{"formula": "La2FeAlO6", "sg": "I4/m", "case": "neutral La vacancy, 40-atom cell", "xc": "PBEsol+SOC", "remark": "not the ground state; doubtful", "net spin moment of the cell [μB]": 7.085, "largest spin moment on one atom [μB]": 1.504, "largest orbital moment on one atom, in size [μB]": 0.075}
{"formula": "Cu2Ag3Co", "sg": "P3m1, No. 156", "xc": "PET-OMat-S (machine-learned potential)", "bulk modulus [GPa]": 113}
{"formula": "RuCoNi2", "sg": "P-6m2", "case": "(11-20) surface, 6.4 Å film", "xc": "WC", "work function [eV]": 4.25}
{"formula": "HgCd2Se2Te", "sg": "Cm, No. 8", "case": "As-for-Se substitution (As_{Se}) (site 3 of 4), 1-in-12 replacement", "xc": "MS0", "remark": "doubtful: it includes the strain energy of another functional's geometry", "substitution energy [eV]": 1.63}
{"formula": "CrCu2S4", "sg": "I-42m, No. 121", "case": "2D sheet, 3 monolayers", "xc": "optB88-vdW", "calculated band gap [eV]": 0.29}
{"formula": "(11-20)-oriented Cu2AgCo3 surface", "sg": "P3m1, No. 156", "case": "thickness t = 7.7 Å", "xc": "r²SCAN", "remark": "doubtful: the cells may differ in a second way, such as a distortion that only some of them made, so their differences needn't come from the stated change", "surface energy [J/m2]": 1.62}
{"formula": "TaFeMg2O6", "sg": "R3, No. 146", "case": "neutral vacant O site (Vac_{O}) (site 1 of 2), supercell size: 40 atoms", "xc": "r²SCAN", "remark": "not the ground state", "net spin moment of the cell [μB]": 18, "largest spin moment on one atom [μB]": 3.926}
{"formula": "(11-20)-oriented AlIn3As4 surface", "sg": "P3m1, No. 156", "case": "thickness t = 4.2 Å", "xc": "HISS", "calculated smallest direct gap [eV]": 2.755}
{"formula": "NiBi2O6", "sg": "P42/mnm", "case": "S substituting for O (next to 1 Ni), 1 in 24", "xc": "PBEsol+DMFT", "largest lasting moment of a d shell in the paramagnet [μB]": 1.811, "largest instantaneous moment of a d shell [μB]": 1.873}
{"formula": "GeSiC", "sg": "P1, No. 1", "case": "neutral Si-on-Ge antisite defect (Si_{Ge}) (site 1 of 4), supercell size: 48 atoms", "xc": "PBEsol", "density of states within about 0.4 eV of the Fermi level [states/eV per atom]": 0.150}
{"formula": "CeTi2O6", "sg": "P-31m", "case": "(11-20) surface, 7.6 Å film", "xc": "HSE06", "mean distance to the nearest neighbour [Å]": 1.916, "distance between the film's outermost nuclei [Å]": 6.845, "shortest distance between two atoms [Å]": 1.820}
{"formula": "TiAlV2C4", "sg": "C2/m", "xc": "PBEsol", "remark": "without LO-TO splitting", "highest zone-center phonon frequency [cm-1]": 756}
{"formula": "Y5Pd2Ag", "sg": "Fmmm", "xc": "HSE06", "density of states within about 0.4 eV of the Fermi level [states/eV per atom]": 0.843}
{"formula": "Bi3La4Mg4SbO2", "sg": "Amm2, No. 38", "xc": "MACE-MPA-0 (machine-learned potential)", "volume [Å³/atom]": 24.6}
{"formula": "(110)-oriented Co2P2O7 surface", "sg": "C2/m, No. 12", "case": "thickness t = 10.0 Å", "xc": "PBEsol", "electron affinity [eV]": 5.68}
{"formula": "CoZr6Si2", "sg": "P31m, No. 157", "case": "neutral vacant Si site (Vac_{Si}), supercell size: 27 atoms", "xc": "HISS", "density of states within about 0.4 eV of the Fermi level [states/eV per atom]": 0.793}
{"formula": "SrCaPb", "sg": "Pnma", "case": "Sn substituting for Pb, 1 in 8", "xc": "MVS", "calculated widest gap near the Fermi level [eV]": 0.881, "calculated gap between filled and empty levels [eV]": 0.881}
{"formula": "(100)-oriented Al3AsSb2 surface", "sg": "I-4m2, No. 119", "case": "thickness t = 8.5 Å", "xc": "HISS", "remark": "doubtful: it includes the strain energy of another functional's geometry", "surface energy [J/m2]": 0.71}
{"formula": "V2Al3", "sg": "P4132", "case": "(110) surface, 9.4 Å film", "xc": "PBEsol", "work function [eV]": 4.29}
{"formula": "(110)-oriented GaNiPdSc surface", "sg": "F-43m, No. 216", "case": "thickness t = 4.3 Å", "xc": "HSE06", "work function [eV]": 3.45}
{"formula": "Ga2IrTi5", "sg": "I4/mmm, No. 139", "case": "Al-for-Ga substitution (Al_{Ga}), with 12.5% aluminum", "xc": "r2SCAN+SOC", "density of states within about 0.4 eV of the Fermi level [states/eV per atom]": 0.774}
{"formula": "BiNi2ZrSc4", "sg": "Fmmm, No. 69", "xc": "HSE06", "density of states within about 0.4 eV of the Fermi level [states/eV per atom]": 0.616}
{"formula": "Ag2TeS", "sg": "Pc", "case": "neutral S vacancy, 32-atom cell", "xc": "revPBE0", "calculated widest gap near the Fermi level [eV]": 1.797, "calculated gap between filled and empty levels [eV]": 1.797}
{"formula": "(001)-oriented AlGa2InO6 surface", "sg": "C2/c, No. 15", "case": "thickness t = 7.8 Å", "xc": "LDA", "ionization energy [eV]": 6.66}
{"formula": "LuNbO4", "sg": "C2/m", "case": "(001) surface, 13.5 Å film", "xc": "HSE06", "electron affinity [eV]": 3.62}
{"formula": "AlAuMoTi", "sg": "Pmmm, No. 47", "case": "Hf-for-Ti substitution (Hf_{Ti}), 1-in-8 replacement", "xc": "PBEsol", "substitution energy [eV]": 0.28}
{"formula": "AgTi2", "sg": "I4/mmm, No. 139", "case": "Cd-for-Ti substitution (Cd_{Ti}), with 5.56% cadmium", "xc": "HSEsol", "density of states within about 0.4 eV of the Fermi level [states/eV per atom]": 0.420}
{"formula": "Cu5AuAg2", "sg": "Cmmm, No. 65", "xc": "r²SCAN", "density [g/cm³]": 11.01, "mean distance to the nearest neighbour [Å]": 2.636, "mean distance from Au to its 12 nearest neighbours [Å]": 2.716, "mean distance from Ag to its 12 nearest neighbours [Å]": 2.692}
{"formula": "(100)-oriented Ni7Ge2Si surface", "sg": "I4/mmm, No. 139", "case": "thickness t = 7.2 Å", "xc": "r²SCAN", "mean distance to the nearest neighbour [Å]": 2.295, "distance between the film's outermost nuclei [Å]": 6.483, "shortest distance between two atoms [Å]": 2.221}
{"formula": "Pa3As4", "sg": "I-43d, No. 220", "case": "Bi-for-As substitution (Bi_{As}), 1-in-16 replacement", "xc": "HSE06", "density of states within about 0.4 eV of the Fermi level [states/eV per atom]": 1.008}
{"formula": "(100)-oriented CoRh2Cr surface", "sg": "I4/mmm, No. 139", "case": "thickness t = 7.4 Å", "xc": "PBEsol", "remark": "doubtful", "density of states within about 0.2 eV of the Fermi level [states/eV per atom]": 1.601, "spin polarisation near the Fermi level [%]": 4.99, "largest spin moment on one atom [μB]": 2.149}
{"formula": "Mg3Ag12Al", "sg": "P4/mmm", "case": "neutral Al interstitial, 32-atom cell", "xc": "v2-sregTM", "remark": "doubtful", "density of states within about 0.4 eV of the Fermi level [states/eV per atom]": 0.318}